## SmZnPO (R-3m)
DD-r2SCANH results
remark: 4f levels left out
minimum direct energy gap less the fundamental gap with the dielectric-dependent hybrid DD-r²SCANH: 0.16 eV

## half-Heusler RuSbTa
DD-r2SCANH with spin-orbit coupling results
minimum direct energy gap less the fundamental gap with the dielectric-dependent hybrid DD-r²SCANH: 1.11 eV

## GeO8Zr3 (P-43m)
DD-r2SCANH with spin-orbit coupling results
minimum direct energy gap less the fundamental gap with the dielectric-dependent hybrid DD-r²SCANH: 0.03 eV

## Ag2MgSiSe3S (Cm)
DD-r2SCANH with spin-orbit coupling results
minimum direct energy gap less the fundamental gap with the dielectric-dependent hybrid DD-r²SCANH: 0.06 eV

## La2Zr2O7 (Fd-3m)
DD-r2SCANH with spin-orbit coupling results
minimum direct energy gap less the fundamental gap with the dielectric-dependent hybrid DD-r²SCANH: 0.00 eV

## As2Ca2OSr2 (I4/mmm)
DD-r2SCANH with spin-orbit coupling results
minimum direct energy gap less the fundamental gap with the dielectric-dependent hybrid DD-r²SCANH: 0.01 eV

## BaMg2O8Sb2 (R-3)
DD-r2SCANH with spin-orbit coupling results
minimum direct energy gap less the fundamental gap with the dielectric-dependent hybrid DD-r²SCANH: 0.00 eV

## Bi4Na2O7 (P-1)
DD-r2SCANH with spin-orbit coupling results
minimum direct energy gap less the fundamental gap with the dielectric-dependent hybrid DD-r²SCANH: 0.11 eV

## AsPO5 (P212121)
DD-r2SCANH with spin-orbit coupling results
minimum direct energy gap less the fundamental gap with the dielectric-dependent hybrid DD-r²SCANH: 0.02 eV

## Ba4O13Tm6 (Iba2)
DD-r2SCANH results
remark: 4f levels left out
minimum direct energy gap less the fundamental gap with the dielectric-dependent hybrid DD-r²SCANH: 0.00 eV

## stannite CdCu2SiTe4 (I-42m)
DD-r2SCANH with spin-orbit coupling results
minimum direct energy gap less the fundamental gap with the dielectric-dependent hybrid DD-r²SCANH: 0.03 eV

## In2TiO5 (Pnma)
DD-r2SCANH with spin-orbit coupling results
minimum direct energy gap less the fundamental gap with the dielectric-dependent hybrid DD-r²SCANH: 0.03 eV

## Mg2SSe2Zn (Cmc21)
DD-r2SCANH with spin-orbit coupling results
minimum direct energy gap less the fundamental gap with the dielectric-dependent hybrid DD-r²SCANH: 0.00 eV

## AlIn3O6 (Ia-3)
DD-r2SCANH with spin-orbit coupling results
minimum direct energy gap less the fundamental gap with the dielectric-dependent hybrid DD-r²SCANH: 0.15 eV

## AsIn3Se6 (P-1)
DD-r2SCANH with spin-orbit coupling results
minimum direct energy gap less the fundamental gap with the dielectric-dependent hybrid DD-r²SCANH: 0.51 eV

## NbO6ScSr2 (P21/c)
DD-r2SCANH with spin-orbit coupling results
minimum direct energy gap less the fundamental gap with the dielectric-dependent hybrid DD-r²SCANH: 0.03 eV

## LiBeP (P4/nmm)
DD-r2SCANH results
minimum direct energy gap less the fundamental gap with the dielectric-dependent hybrid DD-r²SCANH: 0.47 eV

## Li2In2GeS6 (Cc)
DD-r2SCANH with spin-orbit coupling results
minimum direct energy gap less the fundamental gap with the dielectric-dependent hybrid DD-r²SCANH: 0.00 eV

## Al2C3N6 (R-3c)
DD-r2SCANH results
minimum direct energy gap less the fundamental gap with the dielectric-dependent hybrid DD-r²SCANH: 0.03 eV

## stannite Cu2ZnSiS4 (I-42m)
DD-r2SCANH with spin-orbit coupling results
minimum direct energy gap less the fundamental gap with the dielectric-dependent hybrid DD-r²SCANH: 0.00 eV

## KSe4Tb (P4/nbm)
DD-r2SCANH results
remark: 4f levels left out
minimum direct energy gap less the fundamental gap with the dielectric-dependent hybrid DD-r²SCANH: 0.99 eV

## BO2SeY (Cmc21)
DD-r2SCANH with spin-orbit coupling results
minimum direct energy gap less the fundamental gap with the dielectric-dependent hybrid DD-r²SCANH: 0.63 eV

## SrCa2WN4 (Pbca)
DD-r2SCANH with spin-orbit coupling results
minimum direct energy gap less the fundamental gap with the dielectric-dependent hybrid DD-r²SCANH: 0.02 eV

## CdO4Sr3 (Pm-3m)
DD-r2SCANH with spin-orbit coupling results
minimum direct energy gap less the fundamental gap with the dielectric-dependent hybrid DD-r²SCANH: 0.27 eV

## Hf3SiO8 (P-43m)
DD-r2SCANH with spin-orbit coupling results
minimum direct energy gap less the fundamental gap with the dielectric-dependent hybrid DD-r²SCANH: 0.03 eV

## Ge2MgO5 (Cmcm)
DD-r2SCANH with spin-orbit coupling results
minimum direct energy gap less the fundamental gap with the dielectric-dependent hybrid DD-r²SCANH: 0.13 eV

## xanthoconite (Ag3AsS3)
DD-r2SCANH with spin-orbit coupling results
minimum direct energy gap less the fundamental gap with the dielectric-dependent hybrid DD-r²SCANH: 0.08 eV

## As4Sr3 (Fdd2)
DD-r2SCANH with spin-orbit coupling results
minimum direct energy gap less the fundamental gap with the dielectric-dependent hybrid DD-r²SCANH: 0.26 eV

## K3O3Sm (Imma)
DD-r2SCANH results
remark: 4f levels left out
minimum direct energy gap less the fundamental gap with the dielectric-dependent hybrid DD-r²SCANH: 0.00 eV

## Bi2CaNb2O9 (Cmc21)
DD-r2SCANH with spin-orbit coupling results
minimum direct energy gap less the fundamental gap with the dielectric-dependent hybrid DD-r²SCANH: 0.00 eV

## TiNbSbO6 (Cc)
DD-r2SCANH with spin-orbit coupling results
minimum direct energy gap less the fundamental gap with the dielectric-dependent hybrid DD-r²SCANH: 0.02 eV

## monoclinic LaO4V
DD-r2SCANH with spin-orbit coupling results
minimum direct energy gap less the fundamental gap with the dielectric-dependent hybrid DD-r²SCANH: 0.10 eV